tetragonal Au2VNb2 [I4/mmm] by r2SCAN meta-GGA => energy of formation -0.1 eV per atom
orthorhombic BiMn3 [Cmcm] by r2SCAN meta-GGA => energy of formation 0.1 eV per atom
tetragonal NiAu9Ta2 [P4/mmm] by vdW-DF-cx (remark: doubtful: it includes the strain energy of another functional's geometry) => energy of formation 0.2 eV per atom
orthorhombic Al2Ag2NiRhTi2 [Fmm2] by r2SCAN meta-GGA => energy of formation -0.3 eV per atom
orthorhombic Li3NaK8P4 [Imm2] by WC (remark: doubtful: it includes the strain energy of another functional's geometry) => energy of formation -0.4 eV per atom
orthorhombic Al3Ag3Y3SrBa2 [Imm2] by HSE06 hybrid DFT => energy of formation -0.1 eV per atom
orthorhombic AgScSrTe3 [Cmcm] by HSE06 hybrid DFT (remark: doubtful: it includes the strain energy of another functional's geometry) => energy of formation -1.3 eV per atom
orthorhombic CuIrO4 [Cmmm] by DFT (PBEsol) (remark: doubtful) => energy of formation -0.7 eV per atom